Computed values

With r²SCAN, we obtain for Ge at the coincidence-site interface formed by Mo(110) and 3C-SiC(111) with Si termination (most stable site, solute coverage 1 atom per 0.84 nm², 6:5 coincidence cell, 19.5° rotation, SiC strained 2.3% and 0.2%) (remark: an idealized interface, with no sites tried inside the SiC) a shortest Ge-Mo distance from the solute of 2.50 Å, a Bader charge of the Ge solute of -0.65 e, a Hirshfeld magnetic moment of the Ge solute of 0.00 μB and a Voronoi volume of the Ge solute of 15.9 Å³. With r²SCAN, we obtain for Ge at the Σ11 (113) symmetric tilt grain boundary about [1-10] in bcc Mo (energetically preferred site, 0.99 nm² of boundary area per solute atom) a shortest Ge-Mo distance from the solute of 2.52 Å, a Bader charge of the Ge solute of -0.73 e and a Voronoi volume of the Ge solute of 14.6 Å³.